Computed values

GFN1-xTB (tight binding) gives zinc-blende SiGe (ε$_{biax}$ = -0.5% in the (001) plane) an electron band mass of 0.30 m_0.
TPSS predicts that zinc-blende InP [F$\bar{4}$3m] (+1.2% [110] uniaxial strain) has an electron band mass of 0.05 m_0. Measurements on unstrained InP (F-43m) find an electron mass of 0.077 m_e (at Γ).
GGA-PBEsol predicts that BGaP$_2$ [P$\bar{4}$m2] (remark: doubtful: the gap is so narrow that the bands may be inverted) has an electron band mass of 0.25 m_0.
GGA-PBEsol predicts that MgZnO2 [P4/mmm] (+2.4% biaxial strain in the (001) plane, other dimensions held) has an electron band mass of 0.22 m_0.
GGA-PBEsol gives thallium chloride (TlCl) [Fm$\bar{3}$m] an electron band mass of 0.32 m_0. In experiments on TlCl (phase not stated), the electron mass is 0.551 m_e (polaron mass, at 5 K or lower, cyclotron resonance).
DFT-LDA gives AlBNAs [R3m] (remark: doubtful: the gap is so narrow that the bands may be inverted) an electron band mass of 0.35 m_0.
WC predicts that antifluorite Li$_2$Se (pressurized to 6 GPa) has an electron band mass of 0.35 m_0.
r²SCAN gives potassium zinc arsenide (K$_4$ZnAs$_2$) [R$\bar{3}$m] (pressurized to 1.5 GPa) an electron band mass of 0.27 m_0.
WC gives O3-NaRhO$_2$ ((0001) biaxial strain, ε$_∥$ = -4.5%, ε$_⊥$ = 0) an electron band mass of 0.76 m_0.
GGA-PBE predicts that gallium aluminum nitride (GaAlN$_2$) [R3m] (ε$_{biax}$ = +0.8% in the (0001) plane) has an electron band mass of 0.21 m_0.
GGA-PBEsol predicts that magnesium mercury sulfide (MgHgS$_2$) [P$\bar{4}$m2] (ε$_{biax}$ = -1% in the (001) plane) has an electron band mass of 0.14 m_0.
GGA-PBE gives GaBNP [P3m1] (ε$_{biax}$ = +3% in the (0001) plane) an electron band mass of 0.23 m_0.